Simulation summary

PtAl2 (No. 225), P at a vacancy trap on the Al sublattice, P coordinated by 4 Pt and 6 Al, vacancy formation energy included, P from PH3 releasing H2, removed Al referenced to elemental Al by r2SCAN (remark: not checked against measurements) -> solution energy E_sol excluding zero-point energy 0.90 eV, dissolution energy including zero-point vibrational energy 0.70 eV
TaSi2 (No. 180), interstitial iron atom by r2SCAN (remark: not checked against measurements) -> solution energy of Fe relative to bulk Fe 1.99 eV